Calculated properties

Within r²SCAN, DyPt3Si2 [C2/m] (remark: 4f moments left out) is found to have a magnetic moment per atom of 0.00 μ_B/atom. Nd2Ti3O9 [Cm] was studied in r²SCAN (remark: 4f moments left out), where its magnetic moment per atom equals 0.00 μ_B/atom. Within r²SCAN+rVV10, rhombohedral CsNaLiSb [R-3m] is found to have a magnetic moment per atom of 0.00 μ_B/atom. Within r²SCAN, cubic Pd<sub>3</sub>In<sub>7</sub> [Im-3m] is found to have a magnetic moment per atom of 0.00 μ_B/atom. orthorhombic NaCa<sub>5</sub>Nb<sub>6</sub>O<sub>19</sub> [Cmc2<sub>1</sub>] was studied in r²SCAN, where its magnetic moment per atom equals 0.00 μ_B/atom. monoclinic Sm<sub>2</sub>OS<sub>2</sub> [P2<sub>1</sub>/c] was studied in r²SCAN (remark: 4f moments left out), where its magnetic moment per atom equals 0.00 μ_B/atom. Within r²SCAN+D4, Lu8Hf3Se18 [C2/m] is found to have a magnetic moment per atom of 0.00 μ_B/atom. Within r²SCAN, monoclinic Pt<sub>3</sub>Si [C2/m] is found to have a magnetic moment per atom of 0.00 μ_B/atom. NaSrSiTe3 [C2/m] was studied in r²SCAN, where its magnetic moment per atom equals 0.00 μ_B/atom. tetragonal LiCaZnAlO<sub>4</sub> [I-4] was studied in r²SCAN, where its magnetic moment per atom equals 0.00 μ_B/atom. rhombohedral Y<sub>3</sub>ThN<sub>3</sub>F<sub>2</sub> [R3m] was studied in r²SCAN, where its magnetic moment per atom equals 0.00 μ_B/atom. Within OFR2, monoclinic Pt<sub>8</sub>AlGe<sub>7</sub> [Pm] is found to have a magnetic moment per atom of 0.00 μ_B/atom. monoclinic NaLa<sub>2</sub>AuO<sub>6</sub> [P2<sub>1</sub>/c] was studied in HSEsol, where its magnetic moment per atom equals 0.00 μ_B/atom. hexagonal Sr<sub>2</sub>IrTaO<sub>6</sub> [P6<sub>3</sub>/mmc] was studied in r²SCAN, where its magnetic moment per atom equals 0.00 μ_B/atom. Within rev-vdW-DF2, trigonal Mg<sub>6</sub>Zn<sub>4</sub>In<sub>3</sub>Te<sub>14</sub> [P-3m1] is found to have a magnetic moment per atom of 0.00 μ_B/atom. Within r²SCAN, monoclinic Ca<sub>2</sub>Nb<sub>2</sub>O<sub>7</sub> [P2<sub>1</sub>] is found to have a magnetic moment per atom of 0.00 μ_B/atom. Within r²SCAN+rVV10, cubic RaTiO<sub>3</sub> [Pm-3m] is found to have a magnetic moment per atom of 0.00 μ_B/atom. Within r²SCAN, tetragonal Cr<sub>3</sub>Os<sub>2</sub>Ag<sub>2</sub> [I4/mmm] is found to have a magnetic moment per atom of 1.09 μ_B/atom. tetragonal NiIr<sub>2</sub>Zn<sub>2</sub>GeSb [P4/nmm] was studied in r²SCAN, where its magnetic moment per atom equals 0.00 μ_B/atom. Within HSE06, NaBaAl3N4 [P-1] is found to have a magnetic moment per atom of 0.00 μ_B/atom. trigonal Li<sub>18</sub>Zr<sub>9</sub>AsN<sub>17</sub> [P3m1] was studied in r²SCAN, where its magnetic moment per atom equals 0.00 μ_B/atom. Within r²SCAN, pyrite-type SnO<sub>2</sub> [Pa-3] is found to have a magnetic moment per atom of 0.00 μ_B/atom. Within r²SCAN+rVV10, monoclinic Li<sub>4</sub>ZnGe<sub>2</sub>Te<sub>3</sub>S<sub>4</sub> [C2] is found to have a magnetic moment per atom of 0.00 μ_B/atom. Within HSE06+D3, tetragonal CsAl<sub>2</sub>SbTe<sub>2</sub> [P4<sub>2</sub>/mmc] is found to have a magnetic moment per atom of 0.00 μ_B/atom.